Al₃PdCo₂ (space group P4/mmm), (110)-oriented surface, 4.0 Å film by HSE12s -> calculated VBM–CBM gap 0.00 eV
SnAg (space group I4/m), (101)-oriented surface, 8.9 Å film by N12 -> N(E) within ~0.2 eV of EF 0.417 states/eV per atom
RuW₂Ta₃ (space group P4/mmm), (110)-oriented surface, 6.8 Å film by DFT-PBEsol -> surface energy per unit area 3.20 J/m²
AuO (space group P2₁/c), (110)-oriented surface, 7.8 Å film by DFT (LDA) (remark: doubtful: it includes the strain energy of another functional's geometry) -> surface energy per unit area 1.26 J/m²
MgLaIr2Ge2 (space group P-3m1) by SCAN+rVV10 -> N(E) within ~0.4 eV of EF 0.464 states/eV per atom
W₃Ta₅ (space group P4/mmm), (110)-oriented surface, 11.4 Å film by DFT-r2SCAN -> average distance from each atom to its closest neighbor 2.729 angstrom, film thickness t from the outermost nuclear positions 9.055 angstrom, min. internuclear distance 2.695 angstrom
MoTe2, sheet by rev-vdW-DF2 -> IP 4.97 eV
NiRuMo (space group P2₁/m) by DFT-HSE06 (remark: doubtful: it includes the strain energy of another functional's geometry) -> E_form 0.03 eV atom⁻¹
ZnCoIrZr (space group F4̄3m), (110)-oriented surface, 4.3 Å film by DFT-PBEsol -> surface energy per unit area 1.92 J/m²
MgZr2N (space group R3m), neutral N vacancy, 28-atom cell, from the pure elements by DFT-HSE06 (remark: doubtful: it includes the strain energy of another functional's geometry) -> E_f 4.15 eV
Sc₂GeTe₄ (space group I4̄m2), (100)-oriented surface, 8.7 Å film by PET-OMat-S (machine-learned potential) -> surface energy per unit area 0.22 J/m²
Ag2TiF6 (space group P-31m) by RS-DDH -> calculated width of the largest electronic gap close to EF 5.536 eV, calculated gap between the highest occupied and lowest unoccupied levels 5.536 eV